DFT results

## a single Al adatom on Zr(0001)
PBEsol results
nearest-neighbor Zr distance at the lowest-energy site: 2.77 Å
vertical distance above the outermost atom of the clean surface, at the minimum-energy site: 2.07 Å
adatom spin moment magnitude (Hirshfeld) at the preferred adsorption site: 0.00 Bohr magnetons